With r2SCAN, we obtain for SnBiVO5 in P-1 a maximum spin magnetic moment on a single atom of 0.000 Bohr magnetons.
Calculations on TaReS2Te2 in P3m1 (+0.75% biaxial strain in the (0001) plane) with PBE+D3(BJ) yield a lattice strain perpendicular to the (0001) planes of -0.301 %.